Simulation summary

Formula	System	Theory	Remark	Nuclear quadrupole coupling constant C_Q of ⁶⁷Zn [MHz]
low-density a-InGaZnO₄ (ρ = 5.24 g/cm³)	Zn atom (bonded to 4 O at 1.90 to 2.06 Å), defect-free, quenched sample 3	HSE06 on r2SCAN geometries	such values missed their lab check; a learned potential made the glass	13.7
amorphous In-Ga-Zn-O (In:Ga:Zn = 1:1:4)	Zn atom (bonded to 4 O at 1.95 to 2.04 Å), defect-free, quenched sample 4	r2SCAN with semicore states	such values missed their lab check; a learned potential made the glass	21.0
amorphous In-Ga-Zn-O (In:Ga:Zn = 1:1:2)	Zn atom (bonded to 4 O at 1.91 to 2.12 Å), defect-free, quenched sample 3	r2SCAN with semicore states	such values missed their lab check; a learned potential made the glass; the sign means little, as η is near 1	-17.3
amorphous In-Ga-Zn-O (In:Ga:Zn = 2:1:2)	Zn atom (bonded to 4 O; 3.86 Å from the defect) at an O vacancy holding one H (charge -1; as H on metal; the missing O was bonded to 3 In and 1 Ga; nearest metals Ga at 1.6 Å, In at 2.2 Å, In at 2.4 Å, In at 2.5 Å and Ga at 3.4 Å)	HSE06 on r2SCAN geometries	such values missed their lab check; a learned potential made the glass; the structure isn't a minimum in HSE06; it may ionize in a larger cell; metals trap two of the electrons, and in HSE06 such forms are almost never as stable as charge +1	-33.2